Calculations on tetragonal ZnGeTe2(110) [I-42d] with r²SCAN yield a surface energy of 0.1 J/m².

Calculations on trigonal ScAgS2 [P-3m1] with HSE yield a theoretical band gap of 1.9 eV.

With r²SCAN, we obtain for orthorhombic Li2KAs [Pmmn] (temperature: 300) a lattice thermal conductivity in its best direction at 300 K by the Boltzmann equation in r2SCAN of 4.10 W/(m K), a mean lattice thermal conductivity with one isotope of each element at 300 K by the Boltzmann equation in r2SCAN of 2.63 W/(m K), a share of the heat-carrying phonons' scattering that is by four-phonon collisions at 300 K by the Boltzmann equation in r2SCAN of 15.0 %, a free path beyond which half of the heat is carried at 300 K by the Boltzmann equation in r2SCAN of 13.4 nm, a lattice thermal conductivity along a at 300 K by the Boltzmann equation in r2SCAN of 4.10 W/(m K) and a lattice thermal conductivity along b at 300 K by the Boltzmann equation in r2SCAN of 2.19 W/(m K).

With r²SCAN, we obtain for trigonal AlGaGeSiAs2 [P3m1] (temperature: 300) a lattice thermal conductivity in its best direction at 300 K by the Boltzmann equation in r2SCAN of 52.53 W/(m K), a mean lattice thermal conductivity with one isotope of each element at 300 K by the Boltzmann equation in r2SCAN of 50.80 W/(m K), a share of the heat-carrying phonons' scattering that is by four-phonon collisions at 300 K by the Boltzmann equation in r2SCAN of 9.8 %, a free path beyond which half of the heat is carried at 300 K by the Boltzmann equation in r2SCAN of 212.2 nm, a lattice thermal conductivity along a at 300 K by the Boltzmann equation in r2SCAN of 52.53 W/(m K) and a lattice thermal conductivity along b at 300 K by the Boltzmann equation in r2SCAN of 52.53 W/(m K).

With GGA-PBEsol, we obtain for cubic AlRe4Mo3 [Im-3m] a magnetic moment of 0.0 μB per atom.

Calculations on Ca2PbZr3O9 [Pnma] (temperature: 300) with r²SCAN yield a lattice thermal conductivity in its best direction at 300 K by the Boltzmann equation in r2SCAN of 2.03 W/(m K), a mean lattice thermal conductivity with one isotope of each element at 300 K by the Boltzmann equation in r2SCAN of 1.91 W/(m K), a share of the heat-carrying phonons' scattering that is by four-phonon collisions at 300 K by the Boltzmann equation in r2SCAN of 16.0 %, a free path beyond which half of the heat is carried at 300 K by the Boltzmann equation in r2SCAN of 15.7 nm, a lattice thermal conductivity along a at 300 K by the Boltzmann equation in r2SCAN of 2.03 W/(m K) and a lattice thermal conductivity along b at 300 K by the Boltzmann equation in r2SCAN of 1.68 W/(m K).

Calculations on tetragonal Al7ZnSc3Ge(001) [I4/mmm] with r²SCAN yield a surface energy of 0.8 J/m².

With GGA-PBEsol, we obtain for BaPo [Fm-3m] a bulk modulus of 29 GPa.